HSEsol predicts that Ge2BiAsTe5 [P3m1] (P3m1 chemical order, 30% hetero-pairs) (remark: doubtful: it includes the strain energy of another functional's geometry) has an energy relative to the P3m1 order with 20% unlike pairs of 0.485 meV/atom.
PET-OMat-S (machine-learned potential) predicts that Ge2SbGaTe5 [P3m1] (P3m1 chemical order, 40% hetero-pairs) (remark: doubtful: it includes the strain energy of another functional's geometry) has an energy relative to the P3m1 order with 20% unlike pairs of -3.668 meV/atom.
DFT-LDA gives W2SeTe3 [P-6m2] (P3m1 chemical order, 15% hetero-pairs) (remark: doubtful: it includes the strain energy of another functional's geometry) an energy relative to the P3m1 order with 20% unlike pairs of 2.374 meV/atom.
GGA-PBE predicts that MgHgZn2S4 [P3m1] (P3m1 order with 40% unlike pairs) has an energy relative to the P3m1 order with 20% unlike pairs of 0.498 meV/atom.
PBE+D3(BJ) gives Nb2Se3Te [P-6m2] (P3m1 chemical order, 15% hetero-pairs) an energy relative to the P3m1 order with 20% unlike pairs of 1.495 meV/atom.
Stillinger-Weber (force field) gives Cd2Hg3ZnTe6 [P3m1] (P3m1 chemical order, 10% hetero-pairs) an energy relative to the P3m1 order with 20% unlike pairs of 0.060 meV/atom.
GGA-PBE predicts that Mg2CdZnTe4 [P3m1] (P3m1 chemical order, 10% hetero-pairs) (remark: doubtful: it includes the strain energy of another functional's geometry) has an energy relative to the P3m1 order with 20% unlike pairs of -0.797 meV/atom.
GGA-PBEsol gives Cd2HgZnTe4 [P3m1] (P3m1 order with 40% unlike pairs) an energy relative to the P3m1 order with 20% unlike pairs of 0.854 meV/atom.
GGA-PBEsol predicts that Cd2HgZnS4 [P3m1] (P3m1 chemical order, 10% hetero-pairs) has an energy relative to the P3m1 order with 20% unlike pairs of 0.135 meV/atom.
MACE-MPA-0 (machine-learned potential) predicts that MgCdZn2O4 [P3m1] (P3m1 chemical order, 40% hetero-pairs) has an energy relative to the P3m1 order with 20% unlike pairs of -3.667 meV/atom.
GGA-PBEsol gives Mg2CdZnO4 [P3m1] (P3m1 chemical order, 30% hetero-pairs) (remark: doubtful: it includes the strain energy of another functional's geometry) an energy relative to the P3m1 order with 20% unlike pairs of 2.750 meV/atom.
GGA-PBEsol predicts that Zn4S2SeTe [P3m1] (P3m1 chemical order, 30% hetero-pairs) (remark: doubtful: it includes the strain energy of another functional's geometry) has an energy relative to the P3m1 order with 20% unlike pairs of 0.345 meV/atom.
GGA-PBE predicts that PbGe2SnTe5 [P3m1] (P3m1 chemical order, 30% hetero-pairs) (remark: doubtful: it includes the strain energy of another functional's geometry) has an energy relative to the P3m1 order with 20% unlike pairs of 2.171 meV/atom.
RPBE gives InGaSc2N4 [P3m1] (P3m1 chemical order, 10% hetero-pairs) (remark: doubtful: it includes the strain energy of another functional's geometry) an energy relative to the P3m1 order with 20% unlike pairs of -8.993 meV/atom.
SevenNet-0 (machine-learned potential) gives La2YLuO6 [P3m1] (P3m1 chemical order, 30% hetero-pairs) an energy relative to the P3m1 order with 20% unlike pairs of -1.868 meV/atom.
PET-OMat-S (machine-learned potential) predicts that Hf2SSeTe2 [P3m1] (P3m1 order with 10% unlike pairs) (remark: doubtful: it includes the strain energy of another functional's geometry) has an energy relative to the P3m1 order with 20% unlike pairs of 4.515 meV/atom.
r²SCAN predicts that MgCdZn2S4 [P3m1] (P3m1 chemical order, 40% hetero-pairs) has an energy relative to the P3m1 order with 20% unlike pairs of 2.955 meV/atom.
Stillinger-Weber (force field) predicts that CdHgZn2Se4 [P3m1] (P3m1 chemical order, 30% hetero-pairs) has an energy relative to the P3m1 order with 20% unlike pairs of -0.007 meV/atom.
GGA-PBEsol gives ScGaAl2N4 [P3m1] (P3m1 chemical order, 40% hetero-pairs) an energy relative to the P3m1 order with 20% unlike pairs of 2.084 meV/atom.
r²SCAN predicts that W2S3Te [P-6m2] (P3m1 chemical order, 15% hetero-pairs) (remark: doubtful: it includes the strain energy of another functional's geometry) has an energy relative to the P3m1 order with 20% unlike pairs of 5.351 meV/atom.
PET-OMat-S (machine-learned potential) predicts that Nb2S3Se [P-3m1] (P-3m1 chemical order, 20% hetero-pairs) (remark: doubtful: it includes the strain energy of another functional's geometry) has an energy relative to the P3m1 order with 20% unlike pairs of 0.711 meV/atom.
SevenNet-l3i5 (machine-learned potential) predicts that InVC2 [P3m1] (P3m1 order with 50% unlike pairs) (remark: doubtful: a label or description may not fit the structure that was computed) has an energy relative to the P3m1 order with 20% unlike pairs of 86.48 meV/atom.
MACE-MPA-0 (machine-learned potential) gives Si2SbAsTe5 [P3m1] (P3m1 order with 40% unlike pairs) (remark: doubtful: it includes the strain energy of another functional's geometry) an energy relative to the P3m1 order with 20% unlike pairs of -7.264 meV/atom.
GGA-PBEsol predicts that YGe2SbTe5 [P3m1] (P3m1 order with 10% unlike pairs) (remark: doubtful: it includes the strain energy of another functional's geometry) has an energy relative to the P3m1 order with 20% unlike pairs of 62.21 meV/atom.